Compound  Symmetry  Case  Theory  Theoretical E_gap [eV]  measured
La2Pd2Au3 (001) surface  C2/m  slab thickness = 13.4 Å  hybrid DFT (HSE06)  0.0  -
TiBr2I  Ama2  -  DFT (LDA)  0.0  -
Ag2TeI6  R-3  -  rVV10  1.1  -
hcp Co  P63/mmc  (0001) surface, 9.9 Å film  DFT (LDA)  0.0  bulk Co (P63/mmc): band gap 0 eV (a metal, no gap)
HfGeO4  P-421m  -  HISS  5.5  -
YScInAl (110) surface  F-43m  slab thickness = 10.0 Å  hybrid DFT (HSE06)  0.0  -
Ba3CaAu2O4Cl2  Pm  -  hybrid DFT (HSE06)  3.6  -
Ca2CrN3 (100) surface  P-1  slab thickness = 14.1 Å  revTPSS  0.8  -
AlSnS2 (100) surface  I4/mcm  slab thickness = 7.8 Å  hybrid DFT (HSE06)  0.0  -
La3Zn2  I4/mmm  (101) surface, 3.7 Å film  hybrid DFT (HSE06)  0.0  -
B19 TiPt (110) surface  Pmma  slab thickness = 4.7 Å  hybrid DFT (HSE06)  0.0  -
MgNiO3  R-3  -  PBEsol+DMFT  1.7  -